Calculations on tetragonal cesium manganese chloride (Cs₄Mn₃Cl₁₀) (space group #139) with r2SCAN+U+rVV10 yield an energy above the convex hull of 2 meV/atom and a volumetric mass density of 3.62 g/cc.